Within r2SCAN ΔSCF on r2SCAN+rVV10 geometries, an F atom (bonded to Ga; accepting an H bond from O; one of 2 alike) of intact adsorbed GaF3 on α-cristobalite SiO2(101) with 4.9 Q³ silanols/nm² (coverage 0.61 × 10¹⁴ cm⁻²) (remark: its lab check passed, but had no case like this) is found to have a core-level F 1s binding energy (from the vacuum level of the adsorbate-free surface, calibrated to one measured line) of 691.21 eV.

Within HSE06 ΔSCF on r2SCAN+rVV10 geometries, an F atom (bonded to Si of the surface) of reacted NF3 (split into F2N (on Si) and F (on Si)) on Si(111) slab with every first-layer Si singly terminated by H (coverage 0.87 × 10¹⁴ cm⁻²) (remark: other products may be lower) is found to have a core-level F 1s binding energy (from the vacuum level of the adsorbate-free surface, calibrated to one measured line) of 690.32 eV.

Within r2SCAN ΔSCF on r2SCAN+rVV10 geometries, an F atom (bonded to Cl, and to Al of the surface) of intact adsorbed ClF3 on pristine α-Al2O3(0001) (coverage 0.73 × 10¹⁴ cm⁻²) (remark: its lab check passed, but had no case like this; at best metastable, as a reacted form is lower; less sure, as electrons probably drifted into a level that the hole pulls down) is found to have a core-level F 1s binding energy (from the vacuum level of the adsorbate-free surface, calibrated to one measured line) of 691.33 eV.

A surface F atom (bonded to 2 Hf; 0.1 Å above the adsorbate-free surface's top heavy atom; one of 2 alike) beside reacted F2 (split into 2 × F (on Hf)) on fluorinated (-111) facet of m-HfO2 (θ_F = 18.3 nm⁻²) (coverage 0.76 × 10¹⁴ cm⁻²) was studied in PBEsol ΔSCF on r2SCAN+rVV10 geometries (remark: its lab check passed, but had no case like this; the surface is metastable, as it has a lower form; other products may be lower), where its core-level F 1s binding energy (from the vacuum level of the adsorbate-free surface, calibrated to one measured line) equals 693.13 eV.